{"compound": "Ca1 Ni8 Y3", "space_group": "Cm", "system": "Ni-site Cu (site 3 of 4), 1 in 24", "method": "HSE06", "average DOS within approximately ±0.4 eV of the Fermi level [states/eV per atom]": 0.443}
{"compound": "As2 Co2 Fe1 Mn1", "space_group": "Pmc21", "method": "r2SCAN+rVV10", "theoretical band-gap energy [eV]": 0.00}
{"compound": "Fe1 Pt2 Zn1", "space_group": "P4/mmm", "method": "PBEsol", "a-axis lattice constant [Å]": 2.766, "length of lattice vector c [Å]": 7.165, "density [g/cm³]": 15.50, "average nearest-neighbor distance ⟨dNN⟩ [Å]": 2.644, "shortest interatomic distance [Å]": 2.637}
{"compound": "Ga5InSb4As2", "space_group": "P1", "method": "mBJ", "theoretical band-gap energy [eV]": 0.43}